Computed values

Compound  Symmetry  Case  Method  Remark  E_form [eV per atom]
Rb4CuMnF8  I4/mcm, no. 140  -  PBE+U  -  -2.77
Bi2ZrWO8  C2  -  GGA-PBE  doubtful: it includes the strain energy of another functional's geometry  -2.00
Sr2HfSnO6  C2/m, no. 12  -  LAK  doubtful: it includes the strain energy of another functional's geometry  -3.18
Pb2HfRuO6  P4/mmm, no. 123  -  SevenNet-0 (machine-learned potential)  -  -1.75
RbCoAsO4  Pna21  -  PBE+U  -  -1.82
RbBiO2  C2/c, no. 15  -  MACE-MPA-0 (machine-learned potential)  -  -1.49
Sn2Ge2C  Cm, no. 8  -  r²SCAN  -  0.51
ordered Cd0.5Hg0.5Te  Cm, no. 8  Cm order with 56% unlike pairs  GGA-PBEsol  -  -0.26